Computed values

- ZnTi5 [P4/mmm, tetragonal]: rSCAN computed electronic band gap 0.0 eV
- Al2Ga2AsP2Sb [Cmm2, orthorhombic]: GFN1-xTB (tight binding) bulk modulus B0 67 GPa
- PbSn3Co2 [Fmm2, orthorhombic], pressurized to 6 GPa: PET-OMat-S (machine-learned potential) lowest optical phonon frequency at Γ (imaginary shown as negative) 99.36 cm-1
- BaIrTe [P-6m2]: r²SCAN+rVV10 computed electronic band gap 0.0 eV
- Ga3AlAsSbP2 [Pmm2]: PET-MAD-S 1.6 (machine-learned potential) formation energy from the elements -0.4 eV per atom
- Sn2SiGe3 [Cm, monoclinic]: r²SCAN-L mean density of states in a window of roughly ±0.2 eV centred on EF 0.011 states/eV per atom
- Hf2TiZrN4 [P2/m], on the lattice of Hf2TiNbN4: HSE06 computed electronic band gap 0.0 eV
- Hf3Ge3N8 [R-3m, rhombohedral]: PBEsol directionally averaged hole effective mass (harmonic mean) 0.714 m_0, arithmetic mean of the Voigt and Reuss shear moduli 85.70 GPa, Young's modulus E in the Hill approximation 226.8 GPa, frequency of the highest optical mode at Γ in the computed cell 842.2 cm-1, energy of mixing ΔE_mix (reference states: Ge3N4 and Hf3N4, both in space group Fd-3m) 180.0 meV per atom, polycrystalline Poisson's ratio ν (Hill average) 0.323
- ZnB2GeO6 [R-3, rhombohedral]: HSE06+BSE real part of the complex refractive index at 589 nm with excitonic effects 1.926
- Ru2Al3 [I4/mmm], +1% uniaxial strain along [100]: r2SCAN atomic volume 14 Å³ per atom
- Al4PBiSb2 [P-4m2, tetragonal]: LDA CBM effective mass 0.10 m_0
- SnSc2Sb [R-3m, rhombohedral]: HISS mean density of states in a window of roughly ±0.2 eV centred on EF 0.341 states/eV per atom, mean magnitude of the group velocity on the Fermi surface 6.701 10⁵ m/s, arithmetic mean of the Voigt and Reuss shear moduli 23.16 GPa, Young's modulus E in the Hill approximation 62.44 GPa, C11 91.68 GPa, C12 49.59 GPa
- NiIrBa2O6 [Fm-3m, cubic], (001)-plane biaxial strain: +3%, cell clamped out of plane: r2SCAN (remark: without LO-TO splitting) highest Γ-point phonon frequency 670 cm-1
- Ag4PdSr [F-43m, cubic]: PBEsol mean density of states in a window of roughly ±0.2 eV centred on EF 0.234 states/eV per atom, arithmetic mean of the Voigt and Reuss shear moduli 28.62 GPa, Young's modulus E in the Hill approximation 77.40 GPa, C11 119.8 GPa, C12 71.24 GPa, C44 31.94 GPa
- VPd2 [Cmcm]: HSE06 total magnetic moment per atom 0.8 Bohr magnetons per atom
- 2H-Au: PBEsol C13 135.8 GPa, C33 228.1 GPa, C44 22.71 GPa, polycrystalline Poisson's ratio ν (Hill average) 0.418, aggregate compressional wave velocity VP 3.336 km/s, aggregate shear-wave velocity VS 1.255 km/s; vs experimental value: Au (Fm-3m): Poisson's ratio = 0.425 (300 K, fully annealed bulk), longitudinal speed of sound = 3.251 km/s, transverse speed of sound = 1220 m/s